- fcc iridium in Fm-3m, Ir-vacancy-assisted migration of Ir-site Ti, path: the lowest for long-range travel: RPBE (remark: a rival form or path lies close; the same calculation in PBEsol missed its lab check) lowest eigenvalue of the saddle-point elastic dipole tensor relative to the orientation-averaged ground state (positive for lattice expansion) -1.9 eV, second-largest eigenvalue of the migration dipole tensor P_sad − ⟨Pgs⟩, ground state averaged over its orientations, positive sign for dilation 5.7 eV, largest principal value of the saddle-point elastic dipole tensor relative to the orientationally averaged ground-state dipole tensor (positive for lattice expansion) 18.6 eV